First-principles data

r²SCAN+D4 gives ZrSeS in P3m1 a formation energy of -1.69 eV/atom.
DFT (r2SCAN) gives the (116) Li2MgGeTe4 surface in No. 121 (remark: perhaps lowered by a distortion) a surface energy of 0.36 J/m2.